Computed values

Compound	Symmetry	Case	Functional	Remark	Ballistic conductance relative to the clean film along the same crystal direction
tetragonal copper dialuminide	I4/mcm	unsupported (101) film with a thickness of 1.12 nm, made, 18 atomic layers, Al termination top and bottom, bulk-truncated d_12(Al–Cu) = 0.34 Å, ordered Cl adatoms (4.3 nm⁻²) on the top face only, 300 K, I ∥ [010]	r2SCAN meta-GGA	not checked against measurements; for the clean film: partly reconstructed from the ideal cut	0.776